formula & space group & theory & remark & computed band gap [eV] \\
\hline
RbDy$_{2}$CuSe$_{4}$ & No. 63 & HSE & 4f levels left out & 1.7 \\
V$_{4}$Pt$_{5}$Zn & No. 123 & r²SCAN & - & 0.0 \\